DFT results

1. amorphous SiO2 with 4.1 Si-CH3 groups/nm², Si atom (in Cl3Si; bonded to 3 Cl, and to O of the surface) of reacted SiCl4 (split into Cl3Si (on O) and Cl (on Si)), θ = 0.69 nm⁻²: HSE06 ΔSCF on r²SCAN+rVV10 geometries (remark: not checked against measurements; one small patch, and a learned potential made the glass; other products may be lower) core-level Si 2p3/2 binding-energy shift (relative to Si bonded to 4 Cl in gaseous SiCl4) -1.56 eV
2. bare W(110), Si atom (in C6H17N3Si; bonded to 3 N, and to 2 W of the surface) of reacted SiH(NMe2)3 (split into C6H18N3Si (on W) and H (on W)), coverage 0.88 per nm²: r²SCAN ΔSCF on r²SCAN+rVV10 geometries (remark: not checked against measurements; other products may be lower) core-level Si 2p3/2 binding-energy shift (relative to Si bonded to H and 3 N in gaseous SiH(NMe2)3, after adding the adsorbate-free surface's work function) -0.05 eV, initial-state part of the Si 2p3/2 shift (relative to Si bonded to H and 3 N in gaseous SiH(NMe2)3, after adding the adsorbate-free surface's work function) 2.58 eV, final-state (screening) part of the Si 2p3/2 shift (relative to Si bonded to H and 3 N in gaseous SiH(NMe2)3, after adding the adsorbate-free surface's work function) -2.63 eV
3. clean RuAl(110), Si atom (bonded to 3 H and N) of intact adsorbed SiH3(NMe2), θ = 1.00 nm⁻²: RPBE ΔSCF on r²SCAN+rVV10 geometries (remark: not checked against measurements; at best metastable, as a reacted form is lower) core-level Si 2p3/2 binding-energy shift (relative to Si bonded to 3 H and N in gaseous SiH3(NMe2), after adding the adsorbate-free surface's work function) -0.87 eV
4. Ge(100)-(2×1) with the dangling bond of every dimer atom saturated by one H, Si atom (in C3H9Si; bonded to 3 C, and to Ge of the surface) of the adsorbed product of the step Ge-H* + SiMe3(NMe2) → Ge-SiMe3* + HNMe2, θ = 0.78 nm⁻²: r²SCAN ΔSCF on r²SCAN+rVV10 geometries (remark: not checked against measurements; the product may have lower forms) core-level Si 2p3/2 binding-energy shift (relative to Si bonded to N and 3 C in gaseous SiMe3(NMe2)) -1.35 eV, initial-state part of the Si 2p3/2 shift (relative to Si bonded to N and 3 C in gaseous SiMe3(NMe2)) 0.76 eV, final-state (screening) part of the Si 2p3/2 shift (relative to Si bonded to N and 3 C in gaseous SiMe3(NMe2)) -2.11 eV